Computed values

LiMg2Ir3Ni3Ga3 (Imm2)
functional: AM05
remark: doubtful: it includes the strain energy of another functional's geometry
energy of mixing from MgIrNiGa and LiIrNiGa in the F-43m structure: -4.176 meV/atom